Calculated properties

YPd2In (Fm-3m)
functional: r2SCAN meta-GGA
states at the Fermi level per eV per atom of its element (Y 4d): 0.60
states at the Fermi level per eV per atom of its element (Pd 4d): 0.22
states at the Fermi level per eV per atom of its element (In 5s): 0.048
states at the Fermi level per eV per atom of its element (In 5p): 0.61

Al4Ag5Ba2Ge (Amm2, orthorhombic)
functional: r2SCAN meta-GGA
states at the Fermi level per eV per atom of its element (Ba 5d): 0.52
states at the Fermi level per eV per atom of its element (Ag 4d): 0.037
states at the Fermi level per eV per atom of its element (Al 3p): 0.28
states at the Fermi level per eV per atom of its element (Ge 4s): 0.056
states at the Fermi level per eV per atom of its element (Ge 4p): 0.25

Sn2PdIr (Pmc2_1, orthorhombic)
functional: r2SCAN meta-GGA
states at the Fermi level per eV per atom of its element (Ir 5d): 0.25
states at the Fermi level per eV per atom of its element (Pd 4d): 0.13
states at the Fermi level per eV per atom of its element (Sn 5s): 0.051
states at the Fermi level per eV per atom of its element (Sn 5p): 0.24

ZnMnY2C (P4/mmm, tetragonal)
functional: r2SCAN meta-GGA
states at the Fermi level per eV per atom of its element (Y 4d): 0.81
states at the Fermi level per eV per atom of its element (Mn 3d): 0.47
states at the Fermi level per eV per atom of its element (Zn 3d): 0.014
states at the Fermi level per eV per atom of its element (C 2p): 0.11

AlNi8Y3 (R3m, rhombohedral)
functional: r2SCAN meta-GGA
states at the Fermi level per eV per atom of its element (Y 4d): 0.43
states at the Fermi level per eV per atom of its element (Ni 3d): 0.68
states at the Fermi level per eV per atom of its element (Al 3p): 0.58

FeMo5W6 (P-1, triclinic)
functional: r2SCAN meta-GGA
states at the Fermi level per eV per atom of its element (W 5d): 0.31
states at the Fermi level per eV per atom of its element (Mo 4d): 0.37
states at the Fermi level per eV per atom of its element (Fe 3d): 0.43

Ti4CrTe8 (C2/m, monoclinic)
functional: r²SCAN+rVV10
states at the Fermi level per eV per atom of its element (Cr 3d): 0.48
states at the Fermi level per eV per atom of its element (Ti 3d): 1.01
states at the Fermi level per eV per atom of its element (Te 5s): 0.013
states at the Fermi level per eV per atom of its element (Te 5p): 0.13

AlScB4 (Cmmm, orthorhombic)
functional: r2SCAN meta-GGA
states at the Fermi level per eV per atom of its element (Sc 3d): 0.38
states at the Fermi level per eV per atom of its element (Al 3p): 0.042
states at the Fermi level per eV per atom of its element (B 2p): 0.082